Formula, Space group, Case, Theory, Remark, Result
tetragonal Fe2Al3, "I4/mmm, No. 139", "neutral antisite Al on the Fe sublattice (Al_Fe), 25-atom cell", PBEsol+SOC, -, density of states N(E) averaged over approximately EF ± 0.4 eV 0.605 states/eV per atom; total magnetization of the cell 0.002 Bohr magnetons; maximum local spin moment 0.002 Bohr magnetons
rhombohedral Co2PdNiTe6, "R3, No. 146", -, SG4, -, density of states N(E) averaged over approximately EF ± 0.4 eV 0.686 states/eV per atom
1T-SiTe2, -, "Te-site As (As_Te), 1 in 36", optB88-vdW, doubtful, density of states N(E) averaged over approximately EF ± 0.4 eV 0.432 states/eV per atom
tetragonal CrAl3, "I4/mmm, No. 139", "Cr-site Fe (Fe_Cr), 1 in 8", r²SCAN, -, density of states N(E) averaged over approximately EF ± 0.4 eV 0.258 states/eV per atom; spin polarization ratio near the Fermi energy 3.75 %; total magnetization of the cell 0.280 Bohr magnetons; maximum local spin moment 2.953 Bohr magnetons
Ti4V9, R-3m, "neutral V vacancy (14-fold site), 52-atom cell", GAM, -, density of states N(E) averaged over approximately EF ± 0.4 eV 1.553 states/eV per atom
tetragonal ZnGa3Al12, "P4/mmm, No. 123", "Al-site Ge (Ge_Al) (site 3 of 5), 1 in 24", r²SCAN, -, density of states N(E) averaged over approximately EF ± 0.4 eV 0.340 states/eV per atom
ZrFe4Ge2, P42/mnm, -, HSE, -, density of states N(E) averaged over approximately EF ± 0.4 eV 0.386 states/eV per atom; spin polarization ratio near the Fermi energy -39.69 %; maximum local spin moment 3.083 Bohr magnetons
CsCu4Se3, P4/mmm, "neutral Se vacancy (4-fold site), 32-atom cell", HSEsol, -, density of states N(E) averaged over approximately EF ± 0.4 eV 0.237 states/eV per atom
cubic K2HfTaO6, "Fm-3m, No. 225", "neutral N interstitial (N_i), 40-atom cell", HSE, -, density of states N(E) averaged over approximately EF ± 0.4 eV 0.183 states/eV per atom
tetragonal Pd4Zn2GaSn, "P4/mmm, No. 123", "Zn-site Ni (Ni_Zn) (14-fold site), 1 in 8", r²SCAN+rVV10, -, density of states N(E) averaged over approximately EF ± 0.4 eV 0.397 states/eV per atom
RhPdO2 delafossite, -, "neutral O vacancy (V_O), 28-atom cell", BEEF-vdW, -, density of states N(E) averaged over approximately EF ± 0.4 eV 0.344 states/eV per atom
rhombohedral Hf2Te3, "R-3, No. 148", "Te-site P (P_Te), 1 in 18", HSE, -, density of states N(E) averaged over approximately EF ± 0.4 eV 0.351 states/eV per atom
tetragonal Sc4ZrN4, "I4/m, No. 87", "Sc-site Bi (Bi_Sc), 1 in 16", OFR2, -, density of states N(E) averaged over approximately EF ± 0.4 eV 0.358 states/eV per atom
Ta4W5, I4/mmm, "Nb substituting for W (next to 8 W), 1 in 15", GGA-PBEsol, -, density of states N(E) averaged over approximately EF ± 0.4 eV 0.712 states/eV per atom
tetragonal Ca6MoO8, "I4/mmm, No. 139", "Ca-site Cu (Cu_Ca), 1 in 12", GGA-PBEsol, -, density of states N(E) averaged over approximately EF ± 0.4 eV 0.271 states/eV per atom; spin polarization ratio near the Fermi energy 86.36 %; total magnetization of the cell 3 Bohr magnetons; maximum local spin moment 1.061 Bohr magnetons
tetragonal VCr4Ir5, "P4/mmm, No. 123", "Ir-site Co (Co_Ir) (site 3 of 3), 10% Co", GGA-PBEsol, -, density of states N(E) averaged over approximately EF ± 0.4 eV 1.037 states/eV per atom
rhombohedral Ta8GeS15, "R3m, No. 160", -, OFR2, -, density of states N(E) averaged over approximately EF ± 0.4 eV 0.516 states/eV per atom
orthorhombic Ba2CuO3, "Immm, No. 71", "Ba-site Y (Y_Ba), 10% Y", MS0, -, density of states N(E) averaged over approximately EF ± 0.4 eV 0.168 states/eV per atom
monoclinic Ga6Al2N5P3, "Cm, No. 8", -, GGA-PBEsol, -, density of states N(E) averaged over approximately EF ± 0.4 eV 0.040 states/eV per atom
trigonal NiPd3Pt4Bi8, "P-3m1, No. 164", -, GGA-PBEsol, -, density of states N(E) averaged over approximately EF ± 0.4 eV 0.497 states/eV per atom; excess enthalpy over a mechanical mixture of P-3m1 NiPtBi2 and P-3m1 PdPtBi2 6.688 meV atom⁻¹
tetragonal UNCl, "P4/nmm, No. 129", -, r²SCAN, doubtful, density of states N(E) averaged over approximately EF ± 0.4 eV 0.653 states/eV per atom; spin polarization ratio near the Fermi energy 99.91 %
orthorhombic V4MoCr3, "Pmmm, No. 47", -, r²SCAN, -, density of states N(E) averaged over approximately EF ± 0.4 eV 0.960 states/eV per atom
tetragonal Mg14InBi, "P4/mmm, No. 123", "neutral Mg vacancy (V_Mg) (site 5 of 5), 32-atom cell", r²SCAN+D3(BJ), -, density of states N(E) averaged over approximately EF ± 0.4 eV 0.387 states/eV per atom
orthorhombic TiWSi, "Pnma, No. 62", "neutral Ti vacancy (V_Ti), 24-atom cell", r²SCAN-L, -, density of states N(E) averaged over approximately EF ± 0.4 eV 0.410 states/eV per atom
hexagonal CaRh6Ge3Sb, "P-6m2, No. 187", -, AM05, -, density of states N(E) averaged over approximately EF ± 0.4 eV 0.411 states/eV per atom
PdCu5Zn6, Cmmm, "neutral Zn vacancy (next to 6 Cu, 2 Pd and 4 Zn), 36-atom cell", r²SCAN+D3(BJ), -, density of states N(E) averaged over approximately EF ± 0.4 eV 0.280 states/eV per atom
orthorhombic LaPt2Ga, "Pnma, No. 62", "Pt-site Pd (Pd_Pt) (5-fold site), 1 in 16", r²SCAN+SOC, -, density of states N(E) averaged over approximately EF ± 0.4 eV 0.492 states/eV per atom
orthorhombic Ba2Cu3O5, "Cmmm, No. 65", -, LDA, -, density of states N(E) averaged over approximately EF ± 0.4 eV 0.340 states/eV per atom
Sc3HfAl8, Cm, "neutral Sc vacancy (next to 12 Al, 1 Hf and 3 Sc), 36-atom cell", HSE, -, density of states N(E) averaged over approximately EF ± 0.4 eV 0.386 states/eV per atom
trigonal TaMo2, "P-3m1, No. 164", "neutral Mo vacancy (V_Mo) (next to 8 Mo), 36-atom cell", GGA-PBEsol, -, density of states N(E) averaged over approximately EF ± 0.4 eV 0.665 states/eV per atom
cubic Al5S8, "F-43m, No. 216", "S-site P (P_S) (3-fold site), 1 in 32", GGA-PBEsol, -, density of states N(E) averaged over approximately EF ± 0.4 eV 0.233 states/eV per atom
Y5Ge3, P63/mcm, "Ga substituting for Ge, 1 in 12", r²SCAN+SOC, -, density of states N(E) averaged over approximately EF ± 0.4 eV 0.524 states/eV per atom